DFT results

SrPt2Sn2 (space group C2/m); r2SCAN; interband ε2 (3 eV): 8.0; interband ε2 (5 eV): 6.3
Au₆GaGe₂ (space group C2/m, no. 12); r2SCAN; interband ε2 (3 eV): 8.2; interband ε2 (5 eV): 5.0
Pr₂NCl₃ (space group Ibam, no. 72); r2SCAN; nearest neighbours (Pr–N): 2.35 Å; nearest neighbours (Pr–Cl): 2.87 Å
Zr2PI2 (space group P-3m1); r²SCAN+rVV10; interband ε2 (3 eV): 4.5; interband ε2 (5 eV): 7.2
TlCrSn₂Cl₈ (space group P1̄, no. 2); r²SCAN+U+rVV10; magnetisation: 0.11 T
BeAl₂Se₄ (space group I4̄, no. 82); r2SCAN; volume: 22.4 Å³ per atom
Sr₃Ru₂Sn₇ (space group Cmmm, no. 65); r2SCAN; interband ε2 (0.5 eV): 62; interband ε2 (0.75 eV): 40; interband ε2 (1 eV): 38; interband ε2 (1.25 eV): 27; interband ε2 (1.5 eV): 20; interband ε2 (2 eV): 11
Fe₈Ge (space group I4/mmm, no. 139); r2SCAN; formation energy: 0.04 eV per atom